HISS gives F on O's site in monoclinic HfO2 (P21/c) (on the O site with 3 Hf neighbours at a mean 2.08 Å, net spin 1 μB at charge 0 and 0 μB at charge -1) (remark: a lower electronic state was found; such barriers missed their lab check, and real ones can be far lower) an electron capture barrier Eb (classical, CCD, initial charge state q = 0) of 0.13 eV and an activation barrier for capture of an electron at charge 0, Marcus model of 0.13 eV. RPBE//rev-vdW-DF2 gives the reaction Ru(CO)* → Ru* + CO* on Ru/Si-terminated CsCl-type RuSi(110) (remark: this method puts whole depositions too far uphill) an energy of reaction with all species adsorbed separately of 0.28 eV.